Simulation summary

When non-crystalline Hf₀.₅₉La₀.₂₂Al₀.₁₉O₁.₇₉ is calculated with r²SCAN (remark: a learned potential made the glass), the static relative permittivity εr is 17.5.
We ran r²SCAN on non-crystalline silicon oxynitride (N/(N+O) = 0.78) (remark: a learned potential made the glass) and found that its static relative permittivity εr is 7.36.
We ran r2SCAN+rVV10 on glassy (In$_2$O$_3$)$_{0.346}$(SnO$_2$)$_{0.462}$(Ga$_2$O$_3$)$_{0.115}$(Al$_2$O$_3$)$_{0.077}$ (remark: a learned potential made the glass) and found that its density is 6.301 g/cc, its Young's modulus (Y) is 118 GPa, its mean coordination of the cations is 5.50, its bond length averaged over all bonds is 2.070 Å and its energy of formation is -1.93 eV/atom.
We ran r2SCAN with HSE06's shift on non-crystalline Si₀.₇Zn₀.₃O₁.₇ (remark: a learned potential made the glass) and found that its computed Tauc optical gap is 4.72 eV and its n(633 nm) is 1.556.
We ran r2SCAN with HSE06's shift on non-crystalline Sb₀.₃₉S₀.₃₂Ge₀.₂₉ (remark: a learned potential made the glass; this method failed a lab check: Tauc gap, between like materials) and found that its computed Tauc optical gap is 0.404 eV.
We ran r2SCAN with HSE06's shift on non-crystalline ZnInSnOx (Zn:In:Sn = 41:38:21) (remark: a learned potential made the glass) and found that its n(633 nm) is 2.119.
When non-crystalline aluminum hafnium zirconium oxynitride (Hf/(Al+Hf+Zr) = 0.36, Zr/(Al+Hf+Zr) = 0.23, N/(N+O) = 0.38) is calculated with r²SCAN (remark: a learned potential made the glass), the static relative permittivity εr is 19.9.
When non-crystalline Se₀.₆₄Si₀.₃₆ is calculated with r2SCAN with HSE06's shift (remark: a learned potential made the glass), the n(1550 nm) is 2.095.